First-principles data

r2SCAN on HSE06 geometries run on hexagonal BN, C_B–C_B, at the measured lattice, charge +1, spin 1/2, about C2v symmetry, nucleus: N with 2 C at 1.39 Å and 1 B at 1.52 Å, 1.39 Å from the atom with the most spin finished: quadrupole coupling eQVzz/h of ¹⁴N = 2.46 MHz, net spin on the atom (in its Voronoi cell) = -0.041 electrons
r2SCAN+rVV10 run on Ru(EtCp)2 adsorbed on θ-TaN(0001), with a full layer of NH in the places of the next N, molecularly adsorbed at 1.12 per nm² (remark: an idealized termination) finished: deformation energy of the surface = 0.04 eV, deformation energy of the adsorbate = 0.01 eV, interaction energy of the deformed adsorbate and surface = -0.97 eV, nonlocal dispersion term of the adsorption energy = -0.82 eV
DFT (r2SCAN) run on amorphous phase of In-Ga-Zn-O with 3:2:1 cation stoichiometry, O atom (bonded to 2 Ga and 1 Zn; 3.62 Å from the defect) at interstitial H (charge -1; as a hydroxyl; nearest metals Ga at 2.3 Å, Ga at 2.6 Å, Zn at 2.6 Å, Ga at 2.7 Å and In at 2.9 Å) (remark: such values missed their lab check; a learned potential made the glass; it may ionize in a larger cell; metals trap two of the electrons, and in HSE06 such forms are almost never as stable as charge +1) finished: quadrupole coupling C_Q of ¹⁷O = 5.25 MHz, field-gradient asymmetry η = 0.61
r2SCAN ΔSCF on r2SCAN+rVV10 geometries run on uncovered (111) face of copper, Zr atom (bonded to 3 N and 5 C) of intact adsorbed ZrCp(NMe2)3, adsorbed at a surface density of 0.67 × 10¹⁴ per cm² (remark: not checked against measurements; less sure for a transition metal in a compound) finished: core-level Zr 3d5/2 binding-energy shift (relative to Zr bonded to 3 N and 5 C in gaseous ZrCp(NMe2)3, after adding the adsorbate-free surface's work function) = 0.27 eV, initial-state part of the Zr 3d5/2 shift (relative to Zr bonded to 3 N and 5 C in gaseous ZrCp(NMe2)3, after adding the adsorbate-free surface's work function) = 2.54 eV, final-state (screening) part of the Zr 3d5/2 shift (relative to Zr bonded to 3 N and 5 C in gaseous ZrCp(NMe2)3, after adding the adsorbate-free surface's work function) = -2.27 eV
r2SCAN on HSE06 geometries run on zinc-blende Si0.5Ge0.5, Mn_i center, an ordered alloy, charge +2, spin 5/2, about Td symmetry, nucleus: Si with 4 Ge at 2.40 to 2.47 Å and 1 Mn at 2.51 Å, 2.51 Å from the atom with the most spin, mean of 4 alike finished: net spin on the atom (in its Voronoi cell) = 0.053 electrons
detailed balance with unit sticking on RPBE//rev-vdW-DF2 run on Al(EtCp) adsorbed on Al-terminated Ni2Al3(10-11) (remark: the same calculation in rev-vdW-DF2 missed its lab check on binding energies) finished: log10 of the desorption rate constant in s⁻¹ (200 °C) = 4.7, log10 of the desorption rate constant in s⁻¹ (300 °C) = 6.9, log10 of the desorption rate constant in s⁻¹ (400 °C) = 8.3
DFT (PBEsol) run on alpha-cristobalite SiO2 (101) surface carrying 4.9 × 10¹⁴ single silanols/cm², band of the antisymmetric C-H stretch of CH3 bonded to N (the lower in wavenumber of 2 such; 2 modes per cell) at the reacting site before the step O-Hf(C5H5)(NMe2)(OH)* + H2O → O-Hf(C5H5)(OH)2* + HNMe2 (earlier: HfCp(NMe2)3 binds at O-H and loses NMe2 as HNMe2, then H2O replaces the grafted group's NMe2 with OH, releasing HNMe2), A_cell = 1.6 nm² (remark: not checked against measurements) finished: infrared intensity (per cell, field normal to the surface) = 21 km/mol
ωB97M-V/SMD//B3LYP-D4 run on the second intermediate in the aqueous cleavage of the Ge-Ge bond of Ge(GeH3)(OH)2-GeH3 (a cluster model of germanium) by F⁻, 2 further explicit waters, etchant at 1 mol/L, associative path; at this point: with the bond broken and a new group on the center finished: intrinsic atomic orbital charge on the central Ge = 1.37 e, intrinsic atomic orbital charge on the leaving Ge = -0.40 e, Ge-F Wiberg bond order (new bond) = 0.57
r2SCAN+rVV10//rev-vdW-DF2 run on the reaction MoCl5(g) + 9 SiH2I2(g) → MoSi2(s) + 9/2 SiI4(g) + 5/2 SiCl2(g) + 9 H2(g) (remark: this method missed its lab check, putting depositions too far uphill) finished: electronic reaction energy = -0.61 eV, reaction free energy with each gas at 1 bar (200 °C) = -3.57 eV, reaction free energy with each gas at 1 bar (300 °C) = -4.11 eV, reaction free energy with each gas at 1 bar (400 °C) = -4.66 eV
TASK run on single O vacancy near where Al2O3 meets the Ga-terminated (001) face of GaAs, 0.1 Å into the amorphous Al2O3 from interface 2, the lower cation-terminated (001) face of GaAs against Al2O3, at a site bonded to 1 Al + 2 Ga (remark: one site in one model; one charge is only metastable; the same calculation in HSE06 missed its lab check) finished: transition level above valence band of GaAs (+1/0) = -0.36 eV, transition level above valence band of GaAs (-1/-2) = 1.79 eV
r2SCAN+rVV10 run on m-HfO2(001) surface hydroxylated with 7.6 bridge-bonded OH per nm², reaction O-H* + Ta(NtBu)(NEt2)3 → O-Ta(NtBu)(NEt2)2* + HNEt2 (first ligand exchange), lateral cell area of 1.06 nm² (remark: this method missed its lab check on barriers; a lower path may exist; crowded by its periodic images) finished: activation barrier (from the adsorbed state) = 0.47 eV, transition-state energy (relative to the separated reactants) = -1.23 eV, reverse barrier (from the adsorbed products) = 0.65 eV
hybrid DFT (HSE06) run on O vacancy with added N near the amorphous HfO2/amorphous InGa3Zn2O8 interface, 1.4 Å deep in a-InGa3Zn2O8, measured from interface 1 (remark: one site in one model; the passivant doesn't stay bonded at the defect; its depth differs with its charge) finished: net spin moment (charge state +5) = 0.00 μB, length of the N atom's shortest bond, to O (charge state +5) = 1.202 Å, intrinsic atomic orbital (IAO) charge of the N atom (charge state +5) = 0.32 e
transition-state theory with Eckart tunneling on r2SCAN-D4//ωB97X-D3(BJ) run on the gas-phase protolysis Nb(CH3O)Cl4 + CH3OH → Nb(CH3O)2Cl3 + HCl (remark: the same calculation in ωB97M-V missed its lab check on rates; overstated, as the saddle lies below the reactants) finished: log10 of the rate constant in cm³ molecule⁻¹ s⁻¹ (100 °C, high-pressure limit) = -12.7, log10 of the rate constant in cm³ molecule⁻¹ s⁻¹ (200 °C, high-pressure limit) = -13.1, log10 of the rate constant in cm³ molecule⁻¹ s⁻¹ (300 °C, high-pressure limit) = -13.3, log10 of the rate constant in cm³ molecule⁻¹ s⁻¹ (400 °C, high-pressure limit) = -13.5
hybrid DFT (HSE06) run on B4Co2Mo [Immm] (remark: not checked against measurements; this method has a lower state, which isn't used) finished: ballistic conductance per area (across the (111) plane) = 0.581 ×10¹⁵ S/m², ballistic conductance per area (mean over all planes) = 0.512 ×10¹⁵ S/m²
r2SCAN on HSE06 geometries run on w-AlN, Sc_Al–O_N, charge 0, spin 1/2, about C1 symmetry, nucleus: Al with 4 N at 1.87 to 1.91 Å, 3.0 Å from the atom with the most spin (remark: the isotropic part lacks core polarization) finished: isotropic ²⁷Al hyperfine coupling a = -5.97 MHz, axial ²⁷Al hyperfine coupling b (A∥ = a + 2b) = 3.70 MHz
r2SCAN ΔSCF on HSE06 geometries run on amorphous Al2O3 film on amorphous SiO2, O atom (bonded to 3 Al at 1.75 to 1.82 Å; 3.5 Å from the defect's centre; 3.4 Å into the amorphous Al2O3 from the interface) at an O vacancy with added 2 H (charge +2; 0.4 Å into the amorphous Al2O3 from the interface) in a stack (remark: atoms' shifts narrowly missed their lab check; one small model of the interface; includes a wider rearrangement of the stack) finished: core-level O 1s binding-energy shift (relative to the mean line inside the amorphous Al2O3 without the defect) = 1.91 eV